{"formula": "trigonal InAl2N3", "sg": "P3m1", "case": "substitutional Si impurity at the Al site (site 2 of 4), 1 in 12", "xc": "DFT (r2SCAN)", "substitution energy E_sub [eV]": 1.92}
{"formula": "Sb4S3Te3", "sg": "P1", "case": "Pb substituting for Sb (site 2 of 4), 1 in 12", "xc": "DFT (PBEsol)", "substitution energy E_sub [eV]": -0.31}
{"formula": "CdHgTe2", "sg": "R3m", "case": "In substituting for Hg, 1 in 7", "xc": "DFT (PBE)", "remark": "doubtful", "substitution energy E_sub [eV]": -0.16}
{"formula": "CdCuGe", "sg": "Ima2", "case": "As substituting for Ge, 1 in 8", "xc": "SevenNet-l3i5 (machine-learned potential)", "substitution energy E_sub [eV]": -0.10}
{"formula": "hexagonal ordered Cd0.5Zn0.5Se", "sg": "P63mc", "case": "substitutional P impurity at the Se site (next to 1 Cd and 3 Zn), under -1.5% of biaxial strain in the (0001) plane (on the ordered crystal's own axes), 1 in 16", "xc": "PET-OMat-S (machine-learned potential)", "substitution energy E_sub [eV]": 1.32}
{"formula": "monoclinic ordered MgGa0.5Al1.5O4", "sg": "C2/m", "case": "substitutional In impurity at the Mg site, 1 in 4", "xc": "PW91", "remark": "doubtful: it includes the strain energy of another functional's geometry", "substitution energy E_sub [eV]": 5.94}
{"formula": "monoclinic TiTaGe2Si2", "sg": "C2", "case": "substitutional Hf impurity at the Ta site, 1 in 6", "xc": "DFT (PBE)", "remark": "doubtful: it includes the strain energy of another functional's geometry", "substitution energy E_sub [eV]": -0.42}
{"formula": "rhombohedral ordered AlP0.8As0.2", "sg": "R3m", "case": "substitutional C impurity at the P site (site 1 of 4), 1 in 12", "xc": "revPBE", "remark": "doubtful: it includes the strain energy of another functional's geometry", "substitution energy E_sub [eV]": 2.41}
{"formula": "NaCl-type SnSe", "case": "substitutional Ga impurity at the Sn site, 1 in 16", "xc": "PET-MAD-S 1.6 (machine-learned potential)", "substitution energy E_sub [eV]": 0.22}
{"formula": "Ca2CuO2Br2", "case": "Se substituting for Br in a sheet, 1 in 8", "xc": "DFT (PBEsol)", "substitution energy E_sub [eV]": 2.09}
{"formula": "hexagonal ordered Ge1.5Si1.5N4", "sg": "P-6", "case": "substitutional C impurity at the N site (next to 3 Ge), 1 in 16", "xc": "DFT (PBEsol)", "substitution energy E_sub [eV]": 2.80}
{"formula": "triclinic Bi3SbSe3Te3", "sg": "P1", "case": "substitutional Ti impurity at the Bi site (site 1 of 3), 1 in 9", "xc": "SevenNet-0+D3(BJ) (machine-learned potential)", "substitution energy E_sub [eV]": -1.61}
{"formula": "trigonal SnPtSSe3", "sg": "P3m1", "case": "substitutional As impurity at the Se site (site 1 of 3), 1 in 12", "xc": "PBE+rVV10L", "remark": "doubtful: it includes the strain energy of another functional's geometry", "substitution energy E_sub [eV]": 0.50}
{"formula": "Mo4S3Se2Te3", "sg": "Cm", "case": "I substituting for Te (site 3 of 3), 1 in 6", "xc": "r²SCAN+rVV10", "remark": "doubtful: it includes the strain energy of another functional's geometry", "substitution energy E_sub [eV]": 0.73}
{"formula": "trigonal SnGe2", "sg": "P-3m1", "case": "substitutional Sb impurity at the Sn site, 1 in 8", "xc": "DFT (LDA)", "remark": "doubtful: it includes the strain energy of another functional's geometry", "substitution energy E_sub [eV]": 0.24}
{"formula": "monoclinic W2MoGe2Si4", "sg": "Cm", "case": "substitutional Zn impurity at the Si site (next to 2 Ge, 3 Mo, 3 Si and 2 W), 1 in 12", "xc": "DFT (r2SCAN)", "remark": "doubtful: it includes the strain energy of another functional's geometry", "substitution energy E_sub [eV]": 0.97}